## reaction Ir(cod)(Cp)* → Ir(Cp)* + cod* on Ir(211) precovered with 7.7 NH per nm², 1.82 nm² cell, cod: 1,5-cyclooctadiene
rev-vdW-DF2 results
remark: DFT didn't follow the whole path
Ir-C distance in the transition state (breaking bond): 2.09 Å
magnitude of the transition state's imaginary frequency (rigid slab): 104 cm-1
net Bader charge on the adsorbate in the transition state: -0.02 e
zero-point correction to the forward barrier: -0.07 eV